Simulation summary

rutile hafnium oxide [P4_2/mnm] / PET-OMat-S (machine-learned potential) (remark: without LO-TO splitting) / maximum zone-center phonon frequency (no LO-TO splitting) 774 cm-1 [lab value: HfO2 (monoclinic, P21/c): highest zone-centre phonon 774 cm⁻¹ (highest Raman-active mode, Raman spectroscopy)]
zinc-blende InP [F-43m], -1% biaxial strain in the (001) plane / rev-vdW-DF2 / lowest Γ-point phonon frequency excluding acoustic modes (imaginary reported as negative) 291.5 cm-1
Rb4Br3Cl [Im-3m] / DFT-PBEsol / reciprocal of the direction-averaged inverse hole effective mass 1.064 m0 / Hill shear modulus 10.14 GPa / isotropic Young's modulus in the Voigt–Reuss–Hill (VRH) scheme 25.53 GPa / c11 38.65 GPa / c12 7.15 GPa
ordered In0.75Ga0.25P [Pmmm], at 3 GPa / PW91 (remark: doubtful) / electronic DOS in a window of about ±0.2 eV centered on the Fermi energy 0.370 states/eV per atom
Cd2ZnCl6 [C2/m] / PET-OMat-S+D3(BJ) (machine-learned potential) / Hill shear modulus 11.00 GPa / isotropic Young's modulus in the Voigt–Reuss–Hill (VRH) scheme 28.36 GPa / VRH Poisson's ratio 0.289
Ba2ZrTiO6 [Fm-3m], +0.5% biaxial strain in the (001) plane / PET-OMat-S (machine-learned potential) / strain energy E_s 0.656 meV per atom / ⟨σ_∥⟩ (tension positive) 1.493 GPa
PbSn [R-3m] / DFT-PBEsol / formation energy per atom 0.0 eV per atom
La2Ag3Cu3Al4 [Amm2], -0.8% uniaxial strain along [010] / PET-OMAD-S (machine-learned potential) / mean atomic volume 18 Å³ per atom